Simulation summary

Compound & Symmetry & System & Method & Remark & Result \\
\hline
Cu$_{2}$GeS$_{3}$ (copper germanium sulfide) & Imm2 & B-on-Ge substitution, substituted fraction x = 1/5 & vdW-DF2 & doubtful: it includes the strain energy of another functional's geometry & substitution energy E$_{sub}$ 0.10 eV \\
Si$_{2}$GeSn & P1 & neutral interstitial Cu atom, 32-atom cell, μ$_{i}$ = μ$_{i}$(pure element) & PET-MAD-S 1.6 (machine-learned potential) & - & E$_{form}$ 1.05 eV \\
(100) β-tungsten monoboride surface & - & 7.9 Å thick film & DFT-PBEsol & - & workfunction 4.88 eV \\
In$_{4}$P$_{3}$Sb & P1 & neutral In monovacancy (site 1 of 4), supercell of 32 atoms & DFT-HSE06 & doubtful: a hybrid seldom loses a moment, so this one has probably kept a false state from its start & theoretical maximum bandgap in the neighbourhood of the Fermi energy 0.446 eV; theoretical energy of the lowest unoccupied state relative to the highest occupied state 0.000 eV; total spin magnetic moment of the cell 0.000 Bohr magnetons; highest spin moment of any atom 0.000 Bohr magnetons \\